First-principles data

- Al3BO6 (P-1, #2): hybrid DFT (HSE06) theoretical minimum direct energy gap 7.76 eV
- Ba2ThSnO6 (R-3, #148): hybrid DFT (HSE06) theoretical minimum direct energy gap 6.04 eV
- Be10Si3O16 (Pmn21, #31): hybrid DFT (HSE06) theoretical minimum direct energy gap 8.30 eV
- KBa3PbBi (Pmc21): r²SCAN+rVV10 theoretical minimum direct energy gap 0.34 eV
- WB2O5 (P21/c, #14): hybrid DFT (HSE06) theoretical minimum direct energy gap 1.79 eV, theoretical energy gap including spin-orbit interaction 1.66 eV
- ε-Bi2O3, nonmagnetic calculation: r²SCAN+rVV10 theoretical minimum direct energy gap 2.60 eV; vs observed: Bi2O3 (β, tetragonal, P-421c): band gap = 2.58 eV
- Rb2K2ZrPo4 (P-42c, #112): DFT (r2SCAN) theoretical minimum direct energy gap 2.37 eV
- SrReO3 (Cmc21, #36): hybrid DFT (HSE06) theoretical minimum direct energy gap 2.50 eV
- Y2NiO5 (C2/m, #12): r²SCAN+U theoretical minimum direct energy gap 1.55 eV
- Sr4Ga6O9Cl8 (R-3, #148): r²SCANh theoretical minimum direct energy gap 4.24 eV, theoretical energy gap including spin-orbit interaction 3.96 eV, density 4.13 g cm⁻³, energy above the convex hull of competing phases 51 meV per atom
- N2SeS2Cl (Pbca): HSE06+D3 theoretical minimum direct energy gap 2.06 eV, density 2.92 g cm⁻³, energy above the convex hull of competing phases 437 meV per atom
- YFeO3 (R3c): hybrid DFT (HSE06) theoretical minimum direct energy gap 4.05 eV, theoretical energy gap including spin-orbit interaction 3.99 eV; vs observed: YFeO3 (Pnma): band gap = 2.58 eV, band gap = 2.6 eV (n-type electrode)